Computed values

| formula | space group | functional | result |
|---|---|---|---|
| SrPdBi3 | Pmn2_1, No. 31 | r2SCAN+rVV10 | average Bader charge of Sr 1.40 e; average Bader charge of Pd -0.66 e; average Bader charge of Bi -0.25 e |
| rhombohedral BiI3 | - | r2SCAN+rVV10 | average Bader charge of Bi 1.18 e; average Bader charge of I -0.39 e |
| SrBi2O4 | R-3m, No. 166 | r2SCAN+rVV10 | average Bader charge of Sr 1.65 e; average Bader charge of Bi 1.75 e; average Bader charge of O -1.28 e |
| Cs5OCl2F | Cmc2_1, No. 36 | r2SCAN+rVV10 | average Bader charge of Cs 0.81 e; average Bader charge of O -1.46 e; average Bader charge of Cl -0.86 e; average Bader charge of F -0.88 e |
| Ti2TaC3 | Pnma, No. 62 | r²SCAN | average Bader charge of Ti 1.79 e; average Bader charge of Ta 2.08 e; average Bader charge of C -1.88 e |
| La2MgCoTe | P4/mmm, No. 123 | r2SCAN+rVV10 | average Bader charge of La 1.11 e; average Bader charge of Mg 1.37 e; average Bader charge of Co -2.11 e; average Bader charge of Te -1.48 e |
| Nb3W2Mo | Cmmm, No. 65 | r²SCAN | average Bader charge of Nb 0.65 e; average Bader charge of W -0.73 e; average Bader charge of Mo -0.48 e |
| Sr3MgGe2 | Ibam, No. 72 | r²SCAN | average Bader charge of Sr 1.28 e; average Bader charge of Mg 1.43 e; average Bader charge of Ge -2.63 e |
| CaLa3Y3 | P-1, No. 2 | r²SCAN | average Bader charge of Ca 1.05 e; average Bader charge of La -0.24 e; average Bader charge of Y -0.06 e |
| Y3Pt3Zn | Cmcm, No. 63 | r²SCAN | average Bader charge of Y 1.73 e; average Bader charge of Pt -1.77 e; average Bader charge of Zn 0.11 e |
| K5ReO6 | C2/m, No. 12 | r²SCAN | average Bader charge of K 0.83 e; average Bader charge of Re 3.08 e; average Bader charge of O -1.21 e |
| LaAgAu2Al2 | P-3m1 | r²SCAN | average Bader charge of La 1.67 e; average Bader charge of Ag -0.40 e; average Bader charge of Au -2.14 e; average Bader charge of Al 1.51 e |